{"compound": "Zr2ZnBaN4", "space_group": "Cmcm", "method": "HSE06", "calculated minimum direct band gap [eV]": 1.60, "calculated band gap with SOC [eV]": 1.49}
{"compound": "Na3EuP2O8", "space_group": "C2/m", "method": "HSE06", "calculated minimum direct band gap [eV]": 2.92}
{"compound": "SrCd2Cl6", "space_group": "P-31m", "method": "HSE06", "calculated minimum direct band gap [eV]": 5.52, "calculated band gap with SOC [eV]": 5.30}
{"compound": "C14H16N2S4", "space_group": "C2/c", "method": "HSE06", "calculated minimum direct band gap [eV]": 4.41, "calculated band gap with SOC [eV]": 4.39}
{"compound": "C8H11N7O5", "space_group": "P-1", "method": "HSE06", "calculated minimum direct band gap [eV]": 3.45, "calculated band gap with SOC [eV]": 3.43}
{"compound": "LiB2N2H11", "space_group": "P21/c", "method": "HSE06", "calculated minimum direct band gap [eV]": 6.41, "calculated band gap with SOC [eV]": 6.36}
{"compound": "PrTeCl", "space_group": "P4/nmm", "method": "GW (G₀W₀@r2SCAN)", "remark": "4f levels left out", "calculated minimum direct band gap [eV]": 1.57, "quasi-particle pole strength at the valence band top": 0.78, "renormalisation factor Z at the conduction-band minimum": 0.80, "calculated band gap with SOC [eV]": 1.27, "calculated minimum vertical band gap in the presence of SOC [eV]": 1.27}
{"compound": "ReSrCl6", "space_group": "R-3", "method": "HSE06", "calculated minimum direct band gap [eV]": 2.95}
{"compound": "Na2ZrGeS5", "space_group": "Cmc21", "method": "HSE06", "calculated minimum direct band gap [eV]": 1.94, "calculated band gap with SOC [eV]": 1.94}
{"compound": "TiSc2O5", "space_group": "Pnma", "method": "HSE06", "calculated minimum direct band gap [eV]": 4.91, "calculated band gap with SOC [eV]": 4.87}
{"compound": "CuNa3O3", "space_group": "P42/mnm", "method": "HSE06", "calculated minimum direct band gap [eV]": 2.78, "calculated band gap with SOC [eV]": 2.78}
{"compound": "Ba3NdInS6", "space_group": "R-3c", "method": "HSE06", "remark": "4f levels left out", "calculated minimum direct band gap [eV]": 3.45}
{"compound": "ordered Ba0.5Sr0.5Ni2V2O8", "space_group": "I-4c2", "method": "HSE06", "calculated minimum direct band gap [eV]": 4.34}
{"compound": "Hg2K3Cl2F5", "space_group": "I4/mmm", "method": "HSE06", "calculated minimum direct band gap [eV]": 4.10, "calculated band gap with SOC [eV]": 2.93, "calculated minimum vertical band gap in the presence of SOC [eV]": 4.03}
{"compound": "PbLiKF4", "space_group": "P21/m", "method": "HSE06", "calculated minimum direct band gap [eV]": 5.75, "calculated band gap with SOC [eV]": 5.35, "calculated minimum vertical band gap in the presence of SOC [eV]": 5.37}
{"compound": "CoSbAsO6", "space_group": "P-31c", "method": "r2SCAN+U", "calculated minimum direct band gap [eV]": 2.83, "calculated band gap with SOC [eV]": 2.68}